First-principles data

## MgCd2I6 (C2/m)
r²SCAN+rVV10 results
heat of formation: -0.88 eV/atom

## Ta3Fe20B6 (Fm-3m)
r²SCAN + SOC results
total spin magnetisation (μ₀M_spin): 1.61 T